Computed values

| compound | space group | case | theory | remark | surface formation energy [J/m2] |
|---|---|---|---|---|---|
| (111) Y12Ni6Zn surface | Im-3 | - | r2SCAN meta-GGA | - | 1.13 |
| (100) BaPd4Bi2 surface | I4/mcm | - | r2SCAN meta-GGA | - | 0.66 |
| (10-1) SnC2O4 surface | C2/c | - | r²SCAN+rVV10 | - | 0.22 |
| (100) Hf3Ir surface | I-42m | - | r2SCAN meta-GGA | - | 2.00 |
| (11-23) Fe6ZnInN2 surface | R-3m | - | r2SCAN meta-GGA | - | 1.49 |
| (111) Zr12Tl3Sn surface | Im-3m | - | r2SCAN meta-GGA | - | 1.55 |
| (011) AgCdInS3 surface | C2221 | - | r2SCAN meta-GGA | - | 0.46 |
| (10-17) Bi2SiSe4 surface | R3m | - | r²SCAN+rVV10 | may be polar | 0.38 |
| (10-10) Sr3Pd2P3 surface | P-62m | - | r2SCAN meta-GGA | - | 0.83 |
| (010) B33 ZrNi surface | - | spin polarisation off | r2SCAN meta-GGA | - | 1.65 |
| NaP4N7 | C2/c | (100) surface | r2SCAN meta-GGA | - | 1.39 |
| (001) Cu2CdSiTe2S2 surface | Fmm2 | - | r²SCAN+rVV10 | - | 0.48 |
| (111) Zr3CdO surface | Pm-3m | - | r2SCAN meta-GGA | - | 1.51 |
| (210) AgCr2Se4 surface | Fd-3m | - | r2SCAN meta-GGA | - | 0.69 |
| (111) Y2GeAs surface | Cmcm | - | r2SCAN meta-GGA | - | 0.84 |
| (11-22) MgZr5In3 surface | P63/mcm | - | r2SCAN meta-GGA | - | 1.56 |
| (10-11) LaMg2Bi2 surface | P-3m1 | - | DFT (PBEsol) | - | 0.39 |
| (01-18) Th3N4 surface | R-3m | - | r2SCAN meta-GGA | - | 1.17 |
| MgAl2Si2 | P-3m1 | (10-11) surface | r2SCAN meta-GGA | - | 0.71 |
| (11-21) TiPdGe surface | P-62m | - | r2SCAN meta-GGA | - | 1.58 |
| (100) V3Sn surface | Pm-3n | - | r2SCAN meta-GGA | - | 1.94 |
| (100) Ti6TaRh5 surface | Immm | - | r2SCAN meta-GGA | - | 2.15 |
| BaRuO4 | I41/a | (001) surface | r2SCAN meta-GGA | - | 0.41 |
| Tc8Co | I4/mmm | (411) surface | r2SCAN meta-GGA | - | 2.30 |
| (118) TaMn2Pd9 surface | I4/mmm | - | r2SCAN meta-GGA | - | 1.65 |
| (110) zircon-type ScVO4 surface | I41/amd | - | r2SCAN meta-GGA | - | 0.85 |
| (13-1) CuSn2Sb3 surface | Cc | - | r2SCAN meta-GGA | - | 0.50 |
| Tm2Te4O11 | C2/c | (201) surface | r2SCAN meta-GGA | - | 0.47 |
| (01-15) LiIrF6 surface | R-3 | - | r2SCAN meta-GGA | - | 0.19 |
| (10-17) Ta2Mo2C3 surface | R-3m | - | r2SCAN meta-GGA | - | 1.85 |
| (001) KPtIn6 surface | P4/mmm | - | r2SCAN meta-GGA | - | 0.55 |
| (001) CaBe2N2 surface | I4/mcm | - | r²SCAN+rVV10 | may be polar | 2.28 |